Sr3Pt3Ge [C2/m] by r2SCAN => Sr 4d PDOS at E_F (states/eV/Sr atom) 0.28, Pt 5d PDOS at E_F (states/eV/Pt atom) 0.20, Ge 4s PDOS at E_F (states/eV/Ge atom) 0.054, Ge 4p PDOS at E_F (states/eV/Ge atom) 0.54
C2H8Cl3CuN [C2/c] by r2SCAN+rVV10 => n(N 2p) per atom summed over filled states 3.4, centre of gravity of the occupied N 2p states with respect to the top of the valence band -7.44 eV, n(H 1s) per atom summed over filled states 0.6, centre of gravity of the occupied H 1s states with respect to the top of the valence band -5.58 eV, n(Cu 3d) per atom summed over filled states 9.4, centre of gravity of the occupied Cu 3d states with respect to the top of the valence band -2.02 eV